At the PBEsol ΔSCF on r²SCAN+rVV10 geometries level, an N atom (in C6H16HfN2; bonded to 2 C and Hf; one of 2 alike) of the adsorbed product of the step O-H* + O-Hf(NEtMe)3* → (O)2Hf(NEtMe)2* + HNEtMe (earlier: Hf(NEtMe)4 binds at O-H and loses NEtMe as HNEtMe) on amorphous SiO2 surface at a coverage of 4.1 OH per nm² (coverage 0.69 per nm²) (remark: not checked against measurements; one small patch, and a learned potential made the glass; the surface is metastable, as it has a lower form; the product may have lower forms) shows a ΔBE(N 1s) relative to N bonded to 2 C and 1 Hf in Hf(NEtMe)4(g) of 0.45 eV.
According to ωB97M-V//ωB97X-D3(BJ), the gas-phase dissociation Mo(NtBu)(NMe2)2 → Mo(NtBu)(NMe2) + NMe2 (remark: not checked against measurements; a ground state's spin is unsure) has a BDE(0 K) of 3.12 eV.
According to ωB97M-V without VV10//ωB97X-D3(BJ), gaseous SiF2(NiPr2) (name: (diisopropylamido)difluorosilicon) (remark: not checked against measurements) has a mean static electronic polarizability volume α′ of 16.4 Å3.
At the DFT (LDA) level, B-doped rutile TiO2 with 2 B replacing Ti and 1 O vacancy per 12 formula units (lowest arrangement found, stress-free, space group P1, the ideal rutile cell's axes a ≤ b, single domain at 0 K and fixed strain) (remark: the same calculation in r2SCAN+rVV10 missed its lab check; the rutile cell is partly reconstructed; the rutile cell can't hold a distortion that may lower it; the cell is polar, so this may be a frozen ferroelectric's response; undoped rutile TiO2 comes out much too soft) shows an ε_r along c between E = −1 and +1 MV/cm of 68.3, a field-induced polarization at 1 MV/cm along the c axis of 5.96 μC cm⁻² and an energy-storage density W at E = 1 MV/cm (E ∥ c) of 2.95 J/cm³.
At the transition-state theory on HSE06-D3(BJ)//r²SCAN+rVV10 level, MoO2Cl2 adsorbed on a full inhibitor layer of butanethiol (bound by BuSH + OH* → C4H9S* + H2O; 3.1 per nm²), less one molecule per cell, on a-Ta2O5 with a surface OH coverage of 4.7 per nm² (1.27 nm² cell, gas at 10 Pa) (remark: not checked against measurements; one patch of a glass that a learned potential made; the slab has a lower form; with estimated vibrations) shows a common logarithm of the fraction of sites occupied by the intact molecule at equilibrium at 400 °C, disregarding reactions of -5.0.
According to PBEsol ΔSCF on r²SCAN+rVV10 geometries, a C atom (bonded to 3 H and C; C-C 1.52 Å; one of 2 alike) of gaseous N,N'-diisopropylacetamidine (HiPr-amd) (isolated molecule) has a C 1s BE (vs. E_vac, one-point calibration to experiment) of 289.91 eV and a C 1s binding energy shift relative to C bonded to 4 H in gas-phase CH4 of -0.93 eV.
At the rev-vdW-DF2 level, CH2CH* on Al-terminated RuAl(100) shows a d(C_ads–Al_surf), shortest of 2.00 Å, a C-H bond length of the adsorbed species of 1.10 Å and an adsorbate C–C bond length of 1.34 Å.
At the PBEsol ΔSCF on r²SCAN+rVV10 geometries level, a C atom (in C8H11O2Si; bonded to 2 C and Si) of the adsorbed product of the step N-H* + SiPh(OMe)3 → N-SiPh(OMe)2* + MeOH on Si3N4(0001) (β phase, NH2: 6.0 nm⁻², NH: 6.0 nm⁻²) (coverage 0.67 per nm²) (remark: its lab check passed, but had no case like this; the product may have lower forms) shows a C 1s binding energy (referenced to the vacuum level of the adsorbate-free surface, calibrated to one measured line) of 288.62 eV.
According to DFT (LDA), Mg/Hf co-doped rocksalt Al0.67Sc0.33N with 2.08% Mg and 2.08% Hf on the cation sites (stress-free, one quasi-random Al30Sc16HfMgN48 cell) (remark: the same calculation in r2SCAN+rVV10 missed its lab check) has a relative energy with respect to the wurtzite phase of -4.8 meV per formula unit.
At the optB88-vdW//rev-vdW-DF2 level, the dissociation of adsorbed MoO2Cl2 into adsorbed MoOCl2 and O on Cl-covered, Si-terminated tetragonal MoSi2(112) (8.1 Cl nm⁻²) (1.24 nm² cell) (remark: the same calculation in rev-vdW-DF2 missed its lab check on clean surfaces' barriers; the surface itself rearranges; the layer rearranges into a higher form than its reference, and a lower one may exist; it may split as it lands; the layer has a lower arrangement that the search missed; may include a further rebuilding of the surface) shows an E_a from the adsorbed reactant of 0.38 eV.
At the LAK on r²SCAN geometries level, an O atom (neighbours Ga at 1.82 Å (which has 3 O), Ga at 1.85 Å (4 O), In at 2.35 Å (5 O); 2.39 Å from the defect) at an O vacancy holding one H (charge 0; as H on metal; the missing O was bonded to 2 In, 1 Ga and 1 Zn; nearest metals Zn at 1.9 Å, Ga at 1.9 Å, In at 2.0 Å, In at 2.4 Å and Zn at 3.2 Å) in amorphous InGaZnO4 cooled from the melt at 3 K/ps (remark: a learned potential made the glass; it may ionize in a larger cell; this form is never the stable one in HSE06) shows a local s spin magnetization inside the PAW sphere of 0.003 electrons and an atomic p spin population (PAW sphere) of 0.051 electrons.
According to ωB97M-V//ωB97X-D3(BJ), electron-impact dissociative attachment of GaH(AsH3) gas forming Ga(AsH3) and H⁻ (remark: not checked against measurements) has a thermochemical onset at 0 K of 2.10 eV.